{"compound": "BaCuRuAs₂", "space_group": "No. 119", "system": "(100) facet, 4.1 Å thick layer", "method": "r2SCAN+rVV10", "remark": "doubtful: it includes the strain energy of another functional's geometry", "surface energy per unit area [J/m2]": 0.94}
{"compound": "AuCu3-type LaPd₃", "system": "(111) facet, 7.2 Å thick layer", "method": "PET-OMat-S (machine-learned potential)", "surface energy per unit area [J/m2]": 1.00}
{"compound": "rutile VO₂", "space_group": "No. 136", "system": "(001) facet, 7.1 Å thick layer", "method": "BLYP", "remark": "doubtful: it includes the strain energy of another functional's geometry", "surface energy per unit area [J/m2]": 1.07}
{"compound": "CsCd₄P₃", "space_group": "No. 166", "system": "(112̄0) facet, 4.3 Å thick layer", "method": "PBEsol", "surface energy per unit area [J/m2]": 0.41}
{"compound": "ordered Ga₀.₅Al₀.₅N", "space_group": "No. 123", "system": "(110) facet, 6.2 Å thick layer", "method": "LDA", "remark": "doubtful: it includes the strain energy of another functional's geometry", "surface energy per unit area [J/m2]": 1.57}
{"compound": "NbTiO₄", "space_group": "No. 119", "system": "(100) facet, 3.9 Å thick layer", "method": "PET-OMat-S (machine-learned potential)", "surface energy per unit area [J/m2]": 0.52}
{"compound": "WC-type MoP", "system": "(112̄0) facet, 6.4 Å thick layer", "method": "PBEsol", "surface energy per unit area [J/m2]": 2.65}
{"compound": "MnPtAs", "space_group": "No. 216", "system": "(110) facet, 8.4 Å thick layer", "method": "MACE-MPA-0 (machine-learned potential)", "surface energy per unit area [J/m2]": 1.00}
{"compound": "Li₅Sn₂", "space_group": "No. 166", "system": "(0001) facet, 19.8 Å thick layer", "method": "PET-OMAD-S (machine-learned potential)", "surface energy per unit area [J/m2]": 0.78}
{"compound": "WTiC₂", "space_group": "No. 187", "system": "(112̄0) facet, 7.2 Å thick layer", "method": "PBE", "remark": "doubtful: it includes the strain energy of another functional's geometry", "surface energy per unit area [J/m2]": 2.23}
{"compound": "AuIn", "space_group": "P4/mmm", "system": "(110) surface, 8.0 Å film", "method": "revPBE", "remark": "doubtful: it includes the strain energy of another functional's geometry", "surface energy per unit area [J/m2]": 0.21}
{"compound": "MnFeCo₂", "space_group": "No. 99", "system": "(110) facet, 5.1 Å thick layer", "method": "PBEsol", "surface energy per unit area [J/m2]": 3.15}